the aqueous equilibrium [Ge(OH)5]⁻ + C6H5NO2 ⇌ [Ge(C6H4NO2)(OH)4]⁻ + H2O, ligand, in any protonation state: picolinate; r2SCAN-D4/SMD//B3LYP-D4 with no outer waters (remark: not checked against measurements, and ωB97M-V/SMD's mean absolute error on binding constants is 9.3 log units); log10 of the equilibrium constant at 25 °C 4.5
bixbyite-phase In₂O₃ (111) surface after fluorination (3.4 × 10¹⁴ bridging F atoms/cm²), C atom (in C5HF6O2; bonded to H and 2 C) of reacted hexafluoroacetylacetone (enol) (split into C5HF6O2 (on In) and H (on O)), 0.56 nm⁻² coverage; PBEsol ΔSCF on r2SCAN+rVV10 geometries (remark: its lab check passed, but had no case like this; other products may be lower); core-level C 1s binding energy (from the vacuum level of the adsorbate-free surface, calibrated to one measured line) 290.42 eV
an Al vacancy near the interface of pseudomorphic Al0.5Ga0.5N on GaN(0001), 3.5 Å into the Al0.5Ga0.5N from interface 2, the N face, (000-1), of GaN against Al0.5Ga0.5N, at a site bonded to 4 N; HSE06 (remark: one site in one model; the defect moves or rebonds away from this site; not converged with the cell's size; this method missed its lab check); effective correlation energy U (charge +3) 1.03 eV
amorphous InGaO_x (In/Ga = 1/1), H atom (neighbours In at 1.80 Å (which has 4 O), In at 2.02 Å (4 O); nearest O at 2.69 and 2.76 Å) at an O vacancy holding two H (charge 0; as two H on metals; the missing O was bonded to 3 In and 1 Ga; nearest metals In at 1.9 Å, In at 2.1 Å, Ga at 2.4 Å, In at 2.5 Å and In at 3.9 Å); r2SCAN (remark: such values missed their lab check, which had only other elements; a learned potential made the glass); quadrupole coupling C_Q of ²H 0.064 MHz; field-gradient asymmetry η 0.24
Si₃N₄/Al₀.₂₅Ga₀.₇₅N (polar faces), N atom (bonded to 3 Si at 1.74 to 1.79 Å; 3.6 Å from the defect's centre; 3.6 Å into the amorphous Si3N4 from the interface at the metal face (0001) of Al0.25Ga0.75N) at an N vacancy (charge +1; 5.3 Å into the amorphous Si3N4 from the interface at the N face (000-1) of Al0.25Ga0.75N) in a stack; HSE06 ΔSCF (remark: atoms' shifts narrowly missed their lab check; one small model of the interface; includes a wider rearrangement of the stack; includes this model's interface dipole); core-level N 1s binding-energy shift (relative to the mean line inside the Al0.25Ga0.75N without the defect) 0.02 eV
monoclinic HfO₂ [P2₁/c], niobium-on-hafnium substitution complexed with a nitrogen-on-oxygen substitution, charge +1, spin 1/2, on the O site with 3 Hf at a mean 2.08 Å, about C1 symmetry, nucleus: O with 3 Hf at 2.17 to 2.27 Å and 1 Nb at 2.20 Å, 2.85 Å from the atom with the most spin; PBEsol on HSE06 geometries (remark: this charge is never the stable one); isotropic ¹⁷O hyperfine coupling a -5.64 MHz; axial ¹⁷O hyperfine coupling b (A∥ = a + 2b) -4.39 MHz; quadrupole coupling eQVzz/h of ¹⁷O -1.63 MHz; net spin on the atom (in its Voronoi cell) 0.027 electrons
the aqueous cleavage of the Si-O bond of SiF3-OHf(OH)3 (a cluster model of a silicate of Hf) by H3PO4, 3 further explicit waters, etchant at 1 mol/L, associative path; ωB97M-V/C-PCM//B3LYP-D4 (remark: this method missed its lab check; includes the metal's uptake of water; the metal may hold too few waters; forms with a further bridge, which can be much lower, were left out); Gibbs energy of the product complex relative to the separated reactants (25 °C) -36.3 kJ/mol
amorphous indium gallium zinc oxide with an atomic ratio of In:Ga:Zn = 4:1:1, In atom (neighbours O at 2.08, 2.11, 2.11 and 2.24 Å; nearest metal Ga at 2.66 Å; 3.11 Å from the defect) at an O vacancy holding one H (charge 0; as H on metal; the missing O was bonded to 3 In; nearest metals In at 1.9 Å, In at 2.3 Å, In at 2.8 Å, In at 3.1 Å and Ga at 3.1 Å); HSE06 on r2SCAN geometries (remark: not checked against measurements; a learned potential made the glass; the structure isn't a minimum in HSE06; this method's Ga and In couplings were 30 to 70% too small in two measured radicals; the isotropic part lacks core polarization; this form is never the stable one in HSE06); isotropic ¹¹⁵In hyperfine coupling 2215 MHz; principal ¹¹⁵In hyperfine value (smallest in size) 2144 MHz; principal ¹¹⁵In hyperfine value (middle in size) 2147 MHz; principal ¹¹⁵In hyperfine value (largest in size) 2353 MHz
CH₂ on the Al/Ru-terminated (110) surface of RuAl; r2SCAN+rVV10//rev-vdW-DF2 (remark: the same calculation in rev-vdW-DF2 missed its lab check; the slab's lower magnetic state isn't used); formation energy (against CH4(g) and H2(g)) 0.61 eV
wurtzite ZnO, phosphorus-on-oxygen substitution, spin state with total moment 0 μB for defect charge +7 and 1 μB for defect charge +6; HSE06 (remark: it has rearranged away from the named sites; the same atoms are lower as another defect; an unsure charge correction; one vibration describes it poorly; from an extrapolated curve; such barriers missed their lab check, and real ones can be far lower); classical capture barrier from the configuration-coordinate curves (electron capture at charge +7) 0.61 eV; Marcus capture barrier (electron capture at charge +7) 0.22 eV; Marcus capture barrier (hole capture at charge +6) 0.20 eV
amorphous phase of GeO₂, reaction Ge-O + HCl → Ge-Cl + H-O of one molecule with one Ge-O bond, for cleavage of one 1.75 Å bond selected for a low transition-state energy, where the attacked Ge has 4 O neighbors and the departing O has 2 Ge neighbors, with an Ge–O–Ge angle of 119°; r2SCAN on r2SCAN+rVV10 geometries (remark: not checked against measurements; a learned potential made the glass); energy of the molecule beside the bond before it reacts (relative to the free gas and the empty glass) -0.25 eV
slab model of the monoclinic Hf₀.₅Zr₀.₅O₂ (001) surface (P21/c, free-standing, 6 cation layers), 4 H₂O adsorbed on each side of the slab per 27 Å² cell, alternating Hf and Zr cation planes; r2SCAN+rVV10 (remark: not checked against measurements; some molecules are loosely bound and turn easily; sensitive to the arrangement of H; the k-mesh can miss a band edge); ionisation energy (face with the lower vacuum level) 6.75 eV; electron affinity (face with the lower vacuum level) 2.36 eV
the reactant complex of the gas-phase protolysis Al(CH3)2F + HF → Al(CH3)F2 + CH4, singlet; PBE0-D3(BJ)//ωB97X-D3(BJ) (remark: not checked against measurements); enthalpy at 298 K relative to the separated reactants -46.7 kJ/mol
decomposition of surface-bound IrF₆ to surface-bound IrF₅ and F on Ir(111) with 5.8 coadsorbed CO per nm², A = 1.03 nm²; rev-vdW-DF2 (remark: this method missed its lab check on clean surfaces' barriers); activation barrier from the adsorbed reactant 0.11 eV; energy of the transition state relative to the gas-phase reactant -2.17 eV
near-interface C_O plus H in an a-HfO₂/a-InGaZn₄O₇ stack, z = 0.2 Å into amorphous HfO₂, with z = 0 at interface 1; HSE06 (remark: one site in one model; the passivant doesn't stay bonded at the defect); net spin moment (charge state +3) 0.00 μB
4H-SiC [P6₃mc], carbon self-interstitial complexed with a scandium-on-silicon substitution, 4H polytype, charge -2, spin 1/2, on the quasi-cubic site of Si, about Cs symmetry, nucleus: C with 4 Si at 1.86 to 1.94 Å, 2.69 Å from the atom with the most spin, mean of 2 alike; HSE06; isotropic ¹³C hyperfine coupling a 37.3 MHz; axial ¹³C hyperfine coupling b (A∥ = a + 2b) 2.74 MHz; net spin on the atom (in its Voronoi cell) 0.032 electrons; net s spin on the atom (in its PAW sphere) 0.005 electrons; net p spin on the atom (in its PAW sphere) 0.015 electrons
TiB₂ [P6/mmm], Au impurity, chemical potentials bounded by the elemental phases or spontaneous vacancy formation, competing compounds not considered; RPBE on r2SCAN geometries (remark: not checked against measurements; may not be converged with the cell's size; this route is in doubt); equilibrium activation energy of diffusion as an interstitial, from its most stable site (Ti-rich) 8.64 eV; equilibrium activation energy of diffusion as an interstitial, from its most stable site (B-rich) 9.62 eV
amorphous InZnO_x (In/Zn = 1/5), O atom (bonded to 1 In and 3 Zn; 2.90 Å from the defect) at an O vacancy holding one H (charge -1; as H on metal; the missing O was bonded to 4 Zn; nearest metals Zn at 1.9 Å, Zn at 1.9 Å, Zn at 2.0 Å, Zn at 2.5 Å and In at 3.0 Å); r2SCAN (remark: not checked against measurements; a learned potential made the glass; it may ionize in a larger cell; metals trap two of the electrons, and in HSE06 such forms are almost never as stable as charge +1; without the cell's charged background, about 0.2 eV higher per unit of positive charge; with the core hole its sign may differ); initial-state O 1s binding-energy shift (relative to its element's mean in the defect-free film) -0.20 eV; initial-state O 1s binding-energy shift (relative to the same atom without the defect) -0.17 eV
alpha-quartz SiO₂ [P3₂21], tin-on-silicon substitution complexed with a fluorine-on-oxygen substitution, N↑ − N↓ equivalent to 1 μB at q = 0 and 0 μB at q = -1, higher-lying local minimum at q = -1; HSE06 (remark: it has rearranged away from the named sites); transition level above valence band (0/-1) 4.58 eV; transition level below conduction band (0/-1) 3.24 eV
intact Al-O bond near the interface of a-Al₂O₃ on SnO(001), 0.4 Å into the amorphous Al2O3 from interface 1, total charge 0, reaction: Al-O + H2O → Al-OH + H-O; HISS (remark: one path at one site in one model; may include a change elsewhere in the stack; not checked against measurements); energy of the initial state relative to the neutral site alone and H2O in the gas 1.11 eV; energy of the transition state relative to the neutral site alone and H2O in the gas 1.43 eV; energy of the final state relative to the neutral site alone and H2O in the gas 0.06 eV
Si_Ge-doped rutile-type GeO₂ (P42/mnm) at 2.08% Ge-site occupancy (7.5×10^20 cm^-3), neutral dopants arranged periodically, fixed undoped r2SCAN cell, without spin-orbit interaction; r2SCAN (remark: not checked against measurements); dopant scattering potential for electrons (rms matrix element times cell volume, between states 0.62 Å⁻¹ apart and 1.07 eV from the band edge) 41 eV Å³
(Ca, Zr) co-doped layered hexagonal AlN with 8.33% Ca and 8.33% Zr on the cation sites, layers held flat, in-plane cell vectors of the wurtzite phase's (0001) plane scaled by -1% biaxial strain, one special quasi-random Al₄₀Ca₄Zr₄N₄₈ cell; r2SCAN+rVV10; volume per cation site 20.21 Å³; c/a ratio 1.459; mean in-plane stress (positive if tensile) -32.8 GPa
bare (110)-oriented tantalum surface, C atom (in C3H9Si; bonded to 3 H and Si) of reacted SiHMe3 (split into C3H9Si (on Ta) and H (on Ta)), 0.81 nm⁻² coverage; PBEsol ΔSCF on r2SCAN+rVV10 geometries (remark: not checked against measurements; other products may be lower); core-level C 1s binding-energy shift (relative to C bonded to 3 H and Si in gaseous SiHMe3, after adding the adsorbate-free surface's work function) -1.23 eV
(001)-oriented polar orthorhombic Hf₀.₅Zr₀.₅O₂ (space group Pca2_1) between short-circuited oxygen-terminated RuO₂(100) electrodes, 8 cation planes thick, ordered alloy, rutile RuO2 strained to fit the film, abrupt single-domain model, polarization counted from cubic fluorite, with 1/2 O added for each outermost cation at its top interface, polarized away from the top interface; spin-polarized r2SCAN+rVV10 on geometries relaxed without spin (remark: the same calculation in HSE06 missed its lab check; sensitive to spin; the film became distorted at an interface); electron barrier (interface that the polarization points away from) 4.08 eV; electron barrier (interface that the polarization points toward) 2.10 eV; hole barrier (interface that the polarization points away from) 0.54 eV; hole barrier (interface that the polarization points toward) 2.52 eV
amorphous InZnO_x (In/Zn = 1/2), O atom (bonded to 1 In and 3 Zn; 2.78 Å from the defect) at an O vacancy holding two H (charge 0; as two H on metals; the missing O was bonded to 2 In and 2 Zn; nearest metals Zn at 1.9 Å, In at 2.4 Å, Zn at 2.6 Å, In at 2.8 Å and Zn at 3.0 Å); LAK on r2SCAN geometries (remark: such values missed their lab check; a learned potential made the glass); quadrupole coupling C_Q of ¹⁷O 1.36 MHz
bare Al(111), reaction GeH4 → GeH3* + H* (dissociative adsorption), 1.10 nm² cell; RPBE//r2SCAN+rVV10 (remark: not checked against measurements); adsorption energy before reaction (negative if bound) 0.08 eV; reaction energy (from the separated reactants to the product) 0.37 eV
rutile TiO₂, oxygen vacancy complexed with a magnesium-on-titanium substitution, charge +1, spin 1/2, about C1 symmetry, nucleus: Ti with 6 O at 1.82 to 2.24 Å, 2.24 Å from the atom with the most spin; HSE06 (remark: this charge is never the stable one); net p spin on the atom (in its PAW sphere) -0.002 electrons; net d spin on the atom (in its PAW sphere) -0.011 electrons
zircon-type HfSiO₄, phosphorus-on-silicon substitution complexed with a lanthanum-on-hafnium substitution, in the q = -2 charge state; r2SCAN (remark: such values missed their lab check); initial-state O 1s binding-energy shift from the perfect crystal (one atom 3.1 Å from the defect's centre, the lower in value of 2 sorts there) -0.82 eV; initial-state O 1s binding-energy shift from the perfect crystal (one atom 3.1 Å from the defect's centre, the higher in value of 2 sorts there) -0.65 eV; initial-state O 1s binding-energy shift from the perfect crystal (one atom 3.2 Å from the defect's centre) -0.94 eV; initial-state O 1s binding-energy shift from the perfect crystal (one atom 3.7 Å from the defect's centre) -0.94 eV; initial-state O 1s binding-energy shift from the perfect crystal (one atom 3.9 Å from the defect's centre) -0.76 eV; initial-state O 1s binding-energy shift from the perfect crystal (one atom 4.5 Å from the defect's centre) -0.90 eV
the transition state in the aqueous cleavage of the Hf-O bond of Hf(OSiH3)2(OH)-OSiH3 (a cluster model of a silicate of Hf) by acid hydrolysis with H3O⁺, 3 further explicit waters, etchant at 1 mol/L, hydrolysis; at this point: Hf-O breaks; B3LYP-D4/C-PCM; Hf-O distance (bond to the leaving group) 2.837 Å; magnitude of the imaginary frequency 118 cm-1
reaction Cu(hfac)(vtms)* → Cu(hfac)* + vtms* on Al/Cu-terminated θ-CuAl2(101), hfac: hexafluoroacetylacetonate, vtms: vinyltrimethylsilane, SiC5H12; optB88-vdW//rev-vdW-DF2 (remark: this method puts whole depositions too far uphill); reaction energy (each species adsorbed separately) -0.76 eV
amorphous GaZnO_x (Ga/Zn = 1/2), O atom (bonded to 1 Ga and 2 Zn; 2.09 Å from the defect) at interstitial H (charge -1; as a hydroxyl; nearest metals Ga at 2.3 Å, Zn at 2.4 Å, Zn at 2.6 Å, Zn at 2.7 Å and Zn at 3.0 Å); r2SCAN (remark: not checked against measurements; a learned potential made the glass; metals trap two of the electrons, and in HSE06 such forms are almost never as stable as charge +1; includes a lasting rearrangement of the glass; without the cell's charged background, about 0.2 eV higher per unit of positive charge; with the core hole its sign may differ); initial-state O 1s binding-energy shift (relative to its element's mean in the defect-free film) -0.36 eV; initial-state O 1s binding-energy shift (relative to the same atom without the defect) 0.32 eV
amorphous indium gallium zinc oxide with an atomic ratio of In:Ga:Zn = 3:1:1, O atom (bonded to 3 In at 2.05 to 2.07 Å), undefected host, quenched structure no. 5; r2SCAN (remark: such values missed their lab check; a learned potential made the glass); quadrupole coupling C_Q of ¹⁷O 5.48 MHz; field-gradient asymmetry η 0.34